Simulation summary

Compound; Symmetry; Functional; Formation energy from the elements [eV/atom]
CuAsSe; No. 164; DFT-r2SCAN; -0.11